Simulation summary

At the r2SCAN+rVV10 level, RbLiTlSe2 in C2/m shows an interband ε2 (0.5 eV) of 0.00, an interband ε2 (0.75 eV) of 0.00, an interband ε2 (1 eV) of 0.00, an interband ε2 (1.25 eV) of 0.00, an interband ε2 (1.5 eV) of 0.07 and an interband ε2 (2 eV) of 0.95.
At the r2SCAN+rVV10 level, NbWSeS3 in Pm shows an interband ε2 (0.5 eV) of 29, an interband ε2 (0.75 eV) of 9.5, an interband ε2 (1 eV) of 2.1, an interband ε2 (1.25 eV) of 0.70, an interband ε2 (1.5 eV) of 0.45 and an interband ε2 (2 eV) of 1.0.
At the r²SCAN level, La2Pt4ZnAs3 in P-4m2 shows an interband ε2 (0.5 eV) of 84, an interband ε2 (0.75 eV) of 29, an interband ε2 (1 eV) of 17, an interband ε2 (1.25 eV) of 16, an interband ε2 (1.5 eV) of 13 and an interband ε2 (2 eV) of 16.
At the r²SCAN level, Ta2GeB in P63/mmc shows an interband ε2 (3 eV) of 18 and an interband ε2 (5 eV) of 13.